DFT results

We ran ωB97M-V/C-PCM//B3LYP-D4 on the aqueous oxidation of the Si-H bond of Si(SiH3)(OH)2-H (a cluster model of silicon) by H2O2 with HCl (3 further explicit waters, etchant at 1 mol/L, its parts already together, multistep oxidation) (remark: this method missed its lab check; the change with temperature is unreliable) and found that its log10 of the pseudo-first-order Eyring rate constant per bond in s⁻¹ at 80 °C and 1 mol/L preassociated etchant is -3.9.

When the aqueous cleavage of the Si-Si bond of Si(SiH3)(OH)2-SiH3 (a cluster model of silicon) by HF (2 further explicit waters, etchant at 1 mol/L, associative path) is calculated with r2SCAN-D4/SMD//B3LYP-D4 (remark: this method missed its lab check; the change with temperature is unreliable), the log10 of the Eyring rate constant per bond (s⁻¹) at 80 °C and 1 M etchant is 0.5.

When Ge-Ge bond oxidation by aqueous peracetic acid (Ge cluster model Ge(GeH3)2(OH)-GeH3) (3 extra explicit waters, c(etchant) = 1 mol/L, oxidation in one step) is calculated with PBE0-D3(BJ)/SMD//B3LYP-D4 (remark: this method missed its lab check; ωB97M-V's barriers for Ge and SiGe are far above those from measured etch rates), the log10 of the Eyring rate constant per bond (s⁻¹) at 25 °C and 1 M etchant is -6.0.

We ran LC-ωPBE-D3(BJ)/SMD//B3LYP-D4 on the aqueous Sn(OH)2F-OSn(OH)3 + H3PO4 reaction (Sn–O cleavage, SnO2 cluster model) (1 M etchant, 3 more waters treated explicitly, bond from the metal to the incoming group forms first) (remark: this method missed its lab check; the change with temperature is unreliable; rough, as its top isn't a saddle; the metal has fewer neighbors than in many solids, so may react far more easily than its film; the metal may hold too few waters; ωB97M-V's barriers on metals are below measured ones; forms with a further bridge, which can be much lower, were left out) and found that its log10 of the Eyring rate constant per bond (s⁻¹) at 80 °C and 1 M etchant is 4.2 and its log10 of the Eyring rate constant per bond (s⁻¹) at 160 °C and 1 M etchant is 5.8.

We ran LC-ωPBE-D3(BJ)/SMD//B3LYP-D4 on aqueous Si-O scission with F⁻ as the etching species (SiF3-OSiH3 cluster for SiO2) (associative pathway, 4 additional explicit waters, etchant concentration 1 mol/L) (remark: this method missed its lab check; the change with temperature is unreliable) and found that its log10 of the Eyring rate constant per bond (s⁻¹) at 80 °C and 1 M etchant is 7.3.